GeSi2 in I41/amd / HISS / calculated energy band gap 1.33 eV
CeNiSi4 in Cmcm / PBEsol / calculated energy band gap 0.00 eV
(110)-oriented BaPt2Sb2 surface in C2/m, slab thickness = 14.3 Å / vdW-DF2 / calculated energy band gap 0.00 eV [measured: bulk BaPt2Sb2 (monoclinic variant of CaBe2Ge2 type, C2/m): band gap 0 eV (a metal, no gap)]
CoIr2Zn, (110) film, thickness of about 8 Å, with substitution of the outermost Co by Fe / LDA / calculated energy band gap 0.00 eV